Calculations on rhombohedral ordered In0.25Al0.75Sb0.5As0.5 (R3m) with GAM yield an energy of formation of 0.26 eV/atom.

When SiO2 (amorphous) is measured, the electron mass is 0.5 m_e (film, tunnelling effective mass, thermally grown thin oxide, Fowler-Nordheim tunnelling). Calculations on orthorhombic tridymite (SiO2) (C2221) (-2% uniaxial strain along [100]) with DFT-PBEsol yield a mean electron mass of 0.55 m_e.

Calculations on hexagonal ScV2 (P6/mmm) (+2% biaxial strain in the (0001) plane) with optPBE-vdW yield a density of states within about 0.2 eV of the Fermi level of 1.030 states/eV per atom, a mean Fermi velocity of 2.701 10⁵ m/s and a mean in-plane stress, positive in tension of 4.555 GPa.

With DFT (r2SCAN), we obtain for cubic NaBaZnBi (F-43m) (on the lattice of NaBaHgBi) a calculated band gap of 0.80 eV.